With PET-MAD-S 1.6 (machine-learned potential), we obtain for a neutral W vacancy (next to 3 S and 3 Te) in W2SSeTe2 (P3m1) (24-atom cell, from the pure elements) (remark: doubtful: it includes the strain energy of another functional's geometry) a formation energy of 2.7 eV.

With DFT (PBE), we obtain for the neutral Se_Hf defect in a sheet of ordered Hf₀.₇₅Ti₀.₂₅Se₂ (36-atom cell, from the pure elements) a formation energy of 4.7 eV.

With PET-OMat-S (machine-learned potential), we obtain for the neutral V_In defect (next to 6 In and 6 Sc) in C1 In1 Nb1 Sc1 (No. 187) (32-atom cell, from the pure elements) a formation energy of 1.6 eV.

Calculations on the neutral V_W defect in O4 Ru1 W1 (No. 113) (24-atom cell, from the pure elements) with AM05 (remark: doubtful: it includes the strain energy of another functional's geometry) yield a formation energy of 4.3 eV.

Calculations on the neutral Zr_Hf defect in ordered Hf₀.₂₅Zr₀.₇₅C (No. 221) (32-atom cell, from the pure elements) with rSCAN (remark: doubtful: it includes the strain energy of another functional's geometry) yield a formation energy of 0.2 eV.

Calculations on a neutral Zr vacancy in ZrTi2C3 (P-3m1) (24-atom cell, from the pure elements) with r2SCAN+SOC (remark: doubtful: it includes the strain energy of another functional's geometry) yield a formation energy of 9.0 eV.

Calculations on the neutral V_Y defect in rock-salt yttrium nitride (32-atom cell, Y-rich) with DFT-LDA (remark: doubtful: it includes the strain energy of another functional's geometry) yield a formation energy of 9.4 eV.

With DFT (r2SCAN), we obtain for the neutral V_Mg defect in Hf1 Mg1 (No. 166) (32-atom cell, Hf-rich) a formation energy of 2.1 eV.

With DFT (PBEsol), we obtain for the neutral V_Ti defect (14-fold site) in titanium (Ti) (No. 191) (36-atom cell, from the pure elements) a formation energy of 3.3 eV.

With r2SCAN+D4, we obtain for the neutral Hᵢ defect in As5 In6 P1 (No. 156) (36-atom cell, from the pure elements) (remark: doubtful: it includes the strain energy of another functional's geometry) a formation energy of 1.6 eV.

With DFT (r2SCAN), we obtain for a neutral Sn-on-Se antisite (site 3 of 4) in a sheet of Sn2GeS2Se4 (27-atom cell, from the pure elements) (remark: doubtful: it includes the strain energy of another functional's geometry) a formation energy of 0.7 eV.

With PET-OMat-S (machine-learned potential), we obtain for a neutral Ta-on-Al antisite (next to 4 Al, 4 Ta and 4 Ti) in TiTaAl2 (C2/m) (36-atom cell, from the pure elements) a formation energy of 0.8 eV.